DFT (PBE) run on Al3As2P (P3m1), V_As^{×} defect (site 2 of 2), 54-atom simulation cell (remark: doubtful: the moment doesn't fit the electron count, so bands are partly filled on this k-mesh) finished: net spin moment of the cell = 0.750 μB, largest spin moment on one atom = 0.050 μB
DFT (LDA) run on ILiO3 (P3), Sn_I defect, substitution level 1/6 (remark: doubtful: it includes the strain energy of another functional's geometry) finished: substitution energy = -1.86 eV
MACE-MPA-0 (machine-learned potential) run on AlAs5GaIn3 (R3m) finished: shear modulus (Hill average) = 23.02 GPa, Young's modulus (Hill average) = 60.66 GPa, elastic constant C11 = 92.81 GPa, elastic constant C12 = 39.30 GPa, elastic constant C13 = 32.29 GPa, elastic constant C33 = 104.8 GPa
DFT (PBEsol) run on Cu2Ge2Y (I4/mmm), (100) face, 6.0 Å slab finished: work function = 4.21 eV
DFT (PBE) run on In (I4/mmm), (110) face, 9.7 Å slab finished: work function = 3.93 eV [experimental value: In (I4/mmm): work function 4.1 eV]
DFT (LDA) run on rucklidgeite (Bi2PbTe4), freestanding sheet, thickness of 2 layers finished: cleavage energy = 0.28 J/m²
DFT (PBEsol) run on hcp Co (P63/mmc), (10-10) face, 6.5 Å slab (remark: doubtful: it includes the strain energy of another functional's geometry) finished: surface energy = 3.41 J/m² [experimental value: Co (β (HCP), P63/mmc): mean surface energy 2.1 J/m²]
HSEsol run on Ge6Pb2Si3Sn (P31m), (10-10) face, 18.7 Å slab finished: calculated band gap = 0.00 eV
PW91 run on BInP2 (R3m), (11-20) face, 7.4 Å slab (remark: doubtful: it includes the strain energy of another functional's geometry) finished: surface energy = 0.08 J/m²
PET-OMAD-S (machine-learned potential) run on ordered Hf0.5Ti0.5O2 (Pmma) finished: volume = 12.6 Å³ per atom
DFT (PBE) run on C4Mo3Si2Ta3 (P-3m1), vanadium substitutional on Mo (3-fold site), 11.1% V doping finished: lattice constant a = 3.124 Å, lattice constant c = 17.66 Å, mean distance from the doped site to its 3 nearest neighbours = 2.053 Å, change in volume per atom = -0.564 %
PET-OMat-S (machine-learned potential) run on orthorhombic ordered RuCl₁.₅Br₁.₅ (Amm2, no. 38), neutral Ru-on-Cl antisite (site 1 of 2), 32-atom cell, from the pure elements (remark: doubtful: it includes the strain energy of another functional's geometry) finished: formation energy = 4.93 eV